{"formula": "VPd3", "sg": "Pm-3m", "xc": "DFT (r2SCAN)", "remark": "not the ground state", "second-order elastic constant C44 [GPa]": 116.9, "maximum local spin moment [Bohr magnetons]": 1.694, "Poisson's ratio (Voigt–Reuss–Hill average)": 0.332}